DFT results

Compound	Case	Theory	Remark	Result
zincite (zinc oxide)	zinc monovacancy (V_Zn), in the q = -2 charge state	PBEsol	a lower structure may have been missed; this charge state may not be the stable one	distance from the vacancy site to its 3 nearest O neighbors 2.11 angstrom; vacancy–O distance (4th nearest O atom) 2.26 angstrom
free pair of neutral sodium and cobalt atoms	pair energy minus the sum of the isolated-atom energies, lowest state found	scalar-relativistic PBE0	not checked against measurements	potential energy of interaction with the atoms 1 Å apart 48.50 eV; potential energy of interaction with the atoms 1.1 Å apart 30.12 eV; potential energy of interaction with the atoms 1.2 Å apart 19.20 eV; potential energy of interaction with the atoms 1.3 Å apart 12.33 eV; potential energy of interaction with the atoms 1.4 Å apart 7.880 eV; potential energy of interaction with the atoms 1.5 Å apart 5.073 eV